r2SCAN+rVV10 gives Pt2 cluster adsorbed on clean NiAl(110) (lowest-energy 3D or upright configuration) a minimum Pt-Pt interatomic distance in the cluster of 2.34 angstrom, a closest contact with a surface Ni atom of 2.39 angstrom, an overall charge state of the cluster from Bader charge analysis of -1.49 e, a Hirshfeld net spin population N↑ − N↓ of the cluster of 0.0 μB and an adhesion energy from a single-point free-cluster reference at the supported geometry (positive if bound) of 4.69 eV.